monoclinic TiBr3Cl [C2] / DFT-LDA (remark: doubtful: it includes the strain energy of another functional's geometry) / ΔH_mix relative to TiCl4 (C2/c) and TiBr4 (C2/c): 2.377 meV per atom